Simulation summary

compound & symmetry & theory & result \\
\hline
Cs6CdP2Te & #166 & GGA-PBE & calculated band gap 0.86 eV \\
NiHfWO6 & #102 & r²SCAN+U & energy of formation -2.54 eV per atom \\
Bi2ScO4Br & P4/mmm & vdW-DF-cx & net moment 0.00 μB per atom \\
Y3CuSnS7 & #173 & r²SCANh & net moment 0.00 μB per atom \\